Simulation summary

vdW-DF-C09 predicts that an In substitutional on Ga (In_Ga) (site 2 of 2) in Sc₅Ga₃ [C2/m] (1 of 12 replaced) has a D(E) averaged from about 0.4 eV below to about 0.4 eV above E_F of 0.978 states/eV per atom.